First-principles data

## InSb(010) [Pmmn, no. 59], film thickness 6.1 Å
PBE results
surface energy: 0.25 J/m²

## NiZnAl₄(100) [I422, no. 97], film thickness 6.0 Å
LDA results
work function: 4.52 eV

## NbIrSi [Pnma], (100) surface, 9.6 Å film
PBEsol results
surface energy: 3.36 J/m²

## 1T-TiSe₂, nanosheet, 3 monolayers
LDA results
work function: 5.64 eV

## orthorhombic InS(001) [Pnnm, no. 58], film thickness 5.9 Å
PBEsol results
ionization energy: 5.49 eV

## chalcopyrite CuAlTe₂(110), film thickness 8.6 Å
PBEsol+D3 results
electron affinity: 4.07 eV

## zincblende Sn₀.₅Ge₀.₅
HSE06 results
calculated band gap: 0.00 eV

## BiSbSeTe₂ [R3m, no. 160], nanosheet, 3 monolayers
HSE06 results
calculated band gap: 0.28 eV